First-principles data

Cadmium replacing silicon (CdSi) in SiO2 in I-42d (1 of 16 replaced) was studied in HSE06 (remark: doubtful: it includes the strain energy of another functional's geometry), where its substitutional energy equals 12.06 eV.

Within HSE06, phosphorus replacing selenium (PSe) in Ag2CdSnSe4 in I-42m (1 of 20 replaced) is found to have a substitutional energy of 1.65 eV.

Phosphorus replacing sulfur (PS) in CdHg2S2Se in Cmc2_1 (1 of 12 replaced) was studied in HSE06, where its substitutional energy equals 2.04 eV.

Beryllium replacing aluminum (BeAl) (next to 4 As) in Al3As2Sb in Pmn2_1 (1 of 12 replaced) was studied in PBEsol (remark: doubtful), where its substitutional energy equals 1.03 eV.

Within r²SCAN, gallium replacing cobalt (GaCo) in Mn7Co in Fm-3m (1 of 4 replaced) (remark: doubtful: it includes the strain energy of another functional's geometry) is found to have a substitutional energy of -8.66 eV.

W substituting for Zr (next to 4 Au, 4 In and 4 Zr) in Zr3Au2In in P4/mmm (1 in 12) was studied in vdW-DF3-opt2 (remark: doubtful: it includes the strain energy of another functional's geometry), where its substitutional energy equals 2.18 eV.

Cadmium replacing copper (CdCu) in Cu2Cr3TaS8 in P2/m (1 of 4 replaced) was studied in r²SCAN (remark: not the ground state), where its substitutional energy equals -0.30 eV.

Germanium replacing carbon (GeC) (2-fold site) in CsC2N5 in C2/c (1 of 8 replaced) was studied in PBEsol, where its substitutional energy equals 3.19 eV.

Barium replacing strontium (BaSr) in Sr2Au4AlSn3 in P-4m2 (1 of 6 replaced) was studied in r²SCAN (remark: doubtful: it includes the strain energy of another functional's geometry), where its substitutional energy equals -0.11 eV.

Within r²SCAN, Bi substituting for Ge in YGeS in I4/mmm (1 in 10) (remark: doubtful) is found to have a substitutional energy of -0.20 eV.

Within PET-OMat-S (machine-learned potential), Se substituting for N (site 3 of 3) in alpha-P3N5 in C2/c (1 in 30) is found to have a substitutional energy of 3.28 eV.

Aluminum replacing carbon (AlC) in Y2CN2O2 in P6_3/mmc (1 of 6 replaced) was studied in PBEsol (remark: doubtful), where its substitutional energy equals 3.65 eV.

Within WC, lead replacing aluminum (PbAl) in AgAlS2 in P3m1 (1 of 9 replaced) (remark: doubtful: it includes the strain energy of another functional's geometry) is found to have a substitutional energy of 3.01 eV.

Ge substituting for Sb (next to 1 Ga and 3 In) in In2Ga6As5Sb3 in P3m1 (1 in 9) was studied in r2SCAN+D3(BJ)-ATM, where its substitutional energy equals 0.09 eV.

Within SCAN+rVV10, nickel replacing chromium (NiCr) in NaCrSe2 in P-3m1 (1 of 9 replaced) (remark: doubtful: it includes the strain energy of another functional's geometry) is found to have a substitutional energy of 1.90 eV.

Oxygen replacing nitrogen (ON) in Ca2IrInN in P4/mmm (1 of 6 replaced) was studied in HSE06, where its substitutional energy equals -1.96 eV.

Ga substituting for In in Ba4ZnIn2 in I4/mmm (1 in 8) was studied in PBEsol, where its substitutional energy equals 0.17 eV.

Within r2SCAN+rVV10, lead replacing tin (PbSn) in L12 Pd3Sn (1 of 8 replaced) is found to have a substitutional energy of 0.79 eV.

Manganese replacing niobium (MnNb) in NbPd2Al3 in P4/mmm (1 of 4 replaced) was studied in HSE06 (remark: doubtful: it includes the strain energy of another functional's geometry), where its substitutional energy equals 0.63 eV.

Tin replacing aluminum (SnAl) in Ag4Zn2Al in Cmmm (1 of 4 replaced) was studied in r2SCAN+SOC (remark: doubtful), where its substitutional energy equals 0.50 eV.

Hf substituting for Sc in ScCo in Pm-3m (1 in 16) was studied in r²SCAN, where its substitutional energy equals -0.50 eV.

Palladium replacing platinum (PdPt) (site 1 of 2) in Ni3Ti-type TiPt3 (1 of 24 replaced) was studied in r²SCAN, where its substitutional energy equals 0.19 eV.

Within r²SCAN, arsenic replacing sulfur (As_S) (site 4 of 4) in WVS2Se2 in P1 (1 of 8 replaced) (remark: doubtful: it includes the strain energy of another functional's geometry) is found to have a substitutional energy of 1.97 eV.

Within PBEsol, palladium replacing platinum (PdPt) in RhPt2ZnO6 in Cmmm (1 of 6 replaced) is found to have a substitutional energy of 0.17 eV.